When Sn3Ge19Si4 (R3, No. 146) is calculated with r2SCAN+rVV10, the computed band gap is 0.5 eV.
When RbKNb2Te4 (P-3m1) is calculated with HSE06, the computed band gap is 1.0 eV.
When ZnAl2SiN4 (I-42m, No. 121) is calculated with DD-r2SCANH with spin-orbit coupling, the computed band gap is 5.4 eV.
When NbIr4Zn3 (C2/m) is calculated with PBEsol, the computed band gap is 0.0 eV.
When CsTiReN4 (R-3m, No. 166) is calculated with HSE06, the computed band gap is 2.2 eV.
When Na2AuAs (Cmcm, No. 63) is calculated with r2SCAN, the computed band gap is 0.6 eV.
We ran DD-RSH-CAM with spin-orbit coupling on Cd8BeTe9 (C222) and found that its computed band gap is 1.1 eV.
We ran HSE06 on sodium hexahydroxogermanate (R-3, No. 148) and found that its computed band gap is 6.3 eV.
When NaIn26As26I (R3m) is calculated with HSEsol, the computed band gap is 0.4 eV.
When LiSiB6 (Cmce, No. 64) is calculated with HSE06, the computed band gap is 2.4 eV.
When AuW2N3 (P-6m2) is calculated with r2SCAN, the computed band gap is 0.0 eV.
We ran G0W0 with spin-orbit coupling on Li4BiInO6 (P2/c) and found that its computed band gap is 2.7 eV.
When ZnOsO4 (Cmmm, No. 65) is calculated with r2SCAN, the computed band gap is 0.3 eV.
When dicalcium silicate (Pna21, No. 33) is calculated with HSE06, the computed band gap is 6.1 eV.
We ran HSE06 on Cs2Li2SeS (P-6m2) and found that its computed band gap is 2.9 eV.
We ran r2SCANh on La2AlN3 (C2/c) and found that its computed band gap is 2.6 eV.